At the transition-state theory on HSE06-D3(BJ)//r2SCAN+rVV10 level, the reaction O-H* + TiCl4 → O-TiCl3* + HCl at a full inhibitor layer of bis(dimethylamino)dimethylsilane (bound by SiMe2(NMe2)2 + H* → SiC4H12N* + C2H7N; 2.0 per nm²), less one molecule per cell, on a-TiO₂ (4.1 OH/nm²) (at a gas pressure of 10 Pa, in a 1.46 nm² simulation cell) (remark: not checked against measurements; one patch of a glass that a learned potential made; with estimated vibrations) shows a log10 of the net rate per site in s⁻¹, ignoring competing reactions (150 °C) of 4.3, a log10 of the net rate per site in s⁻¹, ignoring competing reactions (250 °C) of 4.2 and a log10 of the net rate per site in s⁻¹, ignoring competing reactions (350 °C) of 4.2. At the transition-state theory on rev-vdW-DF2//r2SCAN+rVV10 level, the reaction O-H* + Hf(NMe2)4 → O-Hf(NMe2)3* + HNMe2 (Hf(NMe2)4 = tetrakis(dimethylamido)hafnium) at a full inhibitor layer of butyl(dimethylamino)dimethylsilane (bound by SiMe2(nBu)(NMe2) + H* → SiC6H15* + C2H7N; 2.1 per nm²), less one molecule per cell, on a-SiO₂ (4.1 OH/nm²) (at a gas pressure of 10 Pa, in a 1.45 nm² simulation cell) (remark: not checked against measurements; from a constrained structure, not a true saddle; one patch of a glass that a learned potential made; the slab has a lower form; with estimated vibrations) shows a log10 of the net rate per site in s⁻¹, ignoring competing reactions (150 °C) of 3.9, a log10 of the net rate per site in s⁻¹, ignoring competing reactions (250 °C) of 2.4 and a log10 of the net rate per site in s⁻¹, ignoring competing reactions (350 °C) of 1.2. At the transition-state theory on HSE06-D3(BJ)//r2SCAN+rVV10 level, the reaction Mo(CO)6 → Mo(CO)5* + CO at a full inhibitor layer of butyltrihydroxysilane (bound by Si(nBu)(OH)3 + NH2* → SiC4H11O3* + NH3; 3.4 per nm²) on amorphous Si₃N₄, surface groups: 4.3 NH₂/nm² + 4.3 NH/nm² (at a gas pressure of 10 Pa, in a 1.16 nm² simulation cell) (remark: not checked against measurements; from a constrained structure, not a true saddle; its edge-sharing tetrahedra may be unusually reactive; one patch of a glass that a learned potential made; the final products' energy is unknown; the slab has a lower form; with estimated vibrations) shows a log10 of the net rate per site in s⁻¹, ignoring competing reactions (150 °C) of -48.1, a log10 of the net rate per site in s⁻¹, ignoring competing reactions (250 °C) of -39.0 and a log10 of the net rate per site in s⁻¹, ignoring competing reactions (350 °C) of -32.7. According to transition-state theory on r2SCAN+rVV10, the reaction [C4H9N]H* + HfCl4 → [C4H9N]HfCl3* + HCl at a full inhibitor layer of butylamine (bound by BuNH2 → C4H10N* + ½ H2; 6.1 per nm²), less one molecule per cell, on bare W(110) (1.48 nm² cell, gas at 10 Pa) (remark: not checked against measurements; from a constrained structure, not a true saddle; the separated products may be too high; the top may be a constrained point on the way into the layer; with estimated vibrations) has a log10 of the net rate per site in s⁻¹, ignoring competing reactions (150 °C) of -20.2, a log10 of the net rate per site in s⁻¹, ignoring competing reactions (250 °C) of -16.5 and a log10 of the net rate per site in s⁻¹, ignoring competing reactions (350 °C) of -14.0. According to transition-state theory on r2SCAN+rVV10, the reaction [C2F3O2]* + Ru(tmm)(CO)3 → [C2F3O2]Ru(tmm)(CO)2* + CO (Ru(tmm)(CO)3 = tricarbonyl(trimethylenemethane)ruthenium) at a full inhibitor layer of CF3COOH (bound by CF3COOH → C2O2F3* + ½ H2; 6.3 per nm²) on clean Ru(0001) (at a gas pressure of 10 Pa, in a 1.57 nm² simulation cell) (remark: not checked against measurements; a higher saddle may lie on the way; a spectator ligand has slipped on or left its metal; with estimated vibrations) has a log10 of the net rate per site in s⁻¹, ignoring competing reactions (150 °C) of -33.6, a log10 of the net rate per site in s⁻¹, ignoring competing reactions (250 °C) of -27.5 and a log10 of the net rate per site in s⁻¹, ignoring competing reactions (350 °C) of -23.2. According to transition-state theory on rev-vdW-DF2//r2SCAN+rVV10, the reaction Ru(tmm)(CO)3 → Ru(tmm)(CO)2* + CO* (with further changes of bonds; Ru(tmm)(CO)3 = tricarbonyl(trimethylenemethane)ruthenium) on bare TiSi₂ (C54) (001) (at a gas pressure of 10 Pa, in a 1.57 nm² simulation cell) (remark: this method missed its lab check on sticking probabilities; a higher saddle may lie on the way; other bonds change too; the slab has a lower form; with estimated vibrations) has a log10 of the net rate per site in s⁻¹, ignoring competing reactions (150 °C) of 4.2, a log10 of the net rate per site in s⁻¹, ignoring competing reactions (250 °C) of 4.2, a log10 of the net rate per site in s⁻¹, ignoring competing reactions (350 °C) of 4.1 and a log10 of the net rate per site in s⁻¹, ignoring competing reactions (450 °C) of 4.1. According to transition-state theory on HSE06-D3(BJ)//r2SCAN+rVV10, the reaction Mo(C6H6)2 → Mo(C6H6)* + C6H6 at a full inhibitor layer of acetic acid (bound by AcOH + OH* → C2H3O2* + H2O; 5.4 per nm²) on amorphous Al2O3 with 7.2 OH per nm² (1.11 nm² cell, gas at 10 Pa) (remark: not checked against measurements; a structure isn't fully relaxed; from a constrained structure, not a true saddle; one patch of a glass that a learned potential made; the reference layer relaxed to a lower form; the separated products may be too high; the slab has a lower form; the true top may be higher; with estimated vibrations) has a log10 of the net rate per site in s⁻¹, ignoring competing reactions (150 °C) of -43.4, a log10 of the net rate per site in s⁻¹, ignoring competing reactions (250 °C) of -34.9 and a log10 of the net rate per site in s⁻¹, ignoring competing reactions (350 °C) of -29.1. At the transition-state theory on ωB97M-V//r2SCAN+rVV10 level, the reaction [C5H7O2]* + Ru(tmm)(CO)3 → [C5H7O2]Ru(tmm)(CO)2* + CO (Ru(tmm)(CO)3 = tricarbonyl(trimethylenemethane)ruthenium) at a full inhibitor layer of acetylacetone (enol) (bound by Hacac + OH* → C5H7O2* + H2O; 3.3 per nm²) on amorphous HfO2 with 6.7 OH per nm² (1.19 nm² cell, gas at 10 Pa) (remark: not checked against measurements; one patch of a glass that a learned potential made; with estimated vibrations) shows a log10 of the net rate per site in s⁻¹, ignoring competing reactions (150 °C) of -19.6, a log10 of the net rate per site in s⁻¹, ignoring competing reactions (250 °C) of -16.0 and a log10 of the net rate per site in s⁻¹, ignoring competing reactions (350 °C) of -13.5. At the transition-state theory on rev-vdW-DF2//r2SCAN+rVV10 level, the reaction Ru(EtCp)2 → C14H17Ru* + H* (by C-H scission; Ru(EtCp)2 = bis(ethylcyclopentadienyl)ruthenium) at a full inhibitor layer of acetic acid (bound by AcOH → C2H3O2* + ½ H2; 6.8 per nm²) on clean Co(0001) (at a gas pressure of 10 Pa, in a 1.47 nm² simulation cell) (remark: not checked against measurements; an unconfirmed saddle; assumes that the H is carried off; the inhibitors move aside, over an unknown barrier; with estimated vibrations) shows a log10 of the net rate per site in s⁻¹, ignoring competing reactions (150 °C) of -18.6, a log10 of the net rate per site in s⁻¹, ignoring competing reactions (250 °C) of -15.3 and a log10 of the net rate per site in s⁻¹, ignoring competing reactions (350 °C) of -13.0. According to transition-state theory on optB88-vdW//r2SCAN+rVV10, the reaction Ru(tmm)(CO)3 → Ru(tmm)(CO)2* + CO* (Ru(tmm)(CO)3 = tricarbonyl(trimethylenemethane)ruthenium) at a full inhibitor layer of butanal (bound by butanal → C4H7O* + ½ H2; 5.9 per nm²), less one molecule per cell, on clean Mo(110) (at a gas pressure of 10 Pa, in a 1.54 nm² simulation cell) (remark: not checked against measurements; a spectator ligand has slipped on or left its metal; from a constrained structure, not a true saddle; the inhibitors move aside, over an unknown barrier; the top may be a constrained point on the way into the layer; with estimated vibrations) has a log10 of the net rate per site in s⁻¹, ignoring competing reactions (150 °C) of -20.0, a log10 of the net rate per site in s⁻¹, ignoring competing reactions (250 °C) of -16.7 and a log10 of the net rate per site in s⁻¹, ignoring competing reactions (350 °C) of -14.9. According to transition-state theory on rev-vdW-DF2//r2SCAN+rVV10, the reaction Mo(PhEt)2 → C16H19Mo* + H* (by C-H scission, on the surface's metal atoms; Mo(PhEt)2 = bis(ethylbenzene)molybdenum) at a full inhibitor layer of pyridine (bound by pyridine → C5H4N* + ½ H2; 4.5 per nm²), less one molecule per cell, on pristine (100) surface of TiN (at a gas pressure of 10 Pa, in a 1.78 nm² simulation cell) (remark: not checked against measurements; a structure isn't fully relaxed; an unconfirmed saddle; assumes that the H is carried off; other bonds change too; with estimated vibrations) has a log10 of the net rate per site in s⁻¹, ignoring competing reactions (150 °C) of -19.4, a log10 of the net rate per site in s⁻¹, ignoring competing reactions (250 °C) of -16.0 and a log10 of the net rate per site in s⁻¹, ignoring competing reactions (350 °C) of -13.7. According to transition-state theory on ωB97M-V//r2SCAN+rVV10, the reaction SiH3Me → SiH2Me* + H* (opening one of the surface's Si-Si bonds; SiH3Me = methylsilane) on H-terminated Si(100)-(2×1), one H per surface dimer atom (at a gas pressure of 10 Pa, in a 1.18 nm² simulation cell) (remark: r2SCAN+rVV10 missed its lab check on sticking probabilities) has a log10 of the net rate per site in s⁻¹, ignoring competing reactions (150 °C) of -22.6, a log10 of the net rate per site in s⁻¹, ignoring competing reactions (250 °C) of -17.9, a log10 of the net rate per site in s⁻¹, ignoring competing reactions (350 °C) of -14.7 and a log10 of the net rate per site in s⁻¹, ignoring competing reactions (450 °C) of -12.3. At the transition-state theory on rev-vdW-DF2//r2SCAN+rVV10 level, the reaction Hthd → C11H19O2* + H* (by C-H scission; Hthd = 2,2,6,6-tetramethyl-3,5-heptanedione (enol)) on clean Cu(111) (at a gas pressure of 10 Pa, in a 1.48 nm² simulation cell) (remark: this method missed its lab check on sticking probabilities; assumes that the H is carried off; with estimated vibrations) shows a log10 of the net rate per site in s⁻¹, ignoring competing reactions (150 °C) of -7.6, a log10 of the net rate per site in s⁻¹, ignoring competing reactions (250 °C) of -6.2, a log10 of the net rate per site in s⁻¹, ignoring competing reactions (350 °C) of -5.2 and a log10 of the net rate per site in s⁻¹, ignoring competing reactions (450 °C) of -4.4. According to transition-state theory on optB88-vdW//r2SCAN+rVV10, the reaction C5H7O2* + H2 → Hacac + H* at a full inhibitor layer of acetylacetone (enol) (bound by Hacac + OH* → C5H7O2* + H2O; 3.1 per nm²) on amorphous Ta2O5 with 4.7 OH per nm² (1.27 nm² cell, gas at 10 Pa) (remark: r2SCAN+rVV10 missed its lab check on layers' densities and losses; one patch of a glass that a learned potential made; the loss may only thin the layer; the slab has a lower form) has a log10 of the net rate per site in s⁻¹, ignoring competing reactions (150 °C) of -18.9, a log10 of the net rate per site in s⁻¹, ignoring competing reactions (250 °C) of -13.6, a log10 of the net rate per site in s⁻¹, ignoring competing reactions (350 °C) of -10.0 and a log10 of the net rate per site in s⁻¹, ignoring competing reactions (450 °C) of -7.4. According to transition-state theory on optB88-vdW//r2SCAN+rVV10, the reaction [C6H6N]* + Hf(NMe2)4 → NMe2* + [C6H6N]Hf(NMe2)3 (Hf(NMe2)4 = tetrakis(dimethylamido)hafnium) at a full inhibitor layer of aniline (bound by aniline + OH* → C6H6N* + H2O; 2.7 per nm²) on amorphous MoO₃ slab with a surface OH density of 4.1 per nm², modeling the native oxide on molybdenum (at a gas pressure of 10 Pa, in a 1.46 nm² simulation cell) (remark: not checked against measurements; a structure isn't fully relaxed; an inhibitor lifts off the surface, over an unknown barrier; from a constrained structure, not a true saddle; its electronic state is in doubt; one patch of a glass that a learned potential made; with estimated vibrations) has a log10 of the net rate per site in s⁻¹, ignoring competing reactions (150 °C) of -8.2, a log10 of the net rate per site in s⁻¹, ignoring competing reactions (250 °C) of -3.0 and a log10 of the net rate per site in s⁻¹, ignoring competing reactions (350 °C) of -0.5.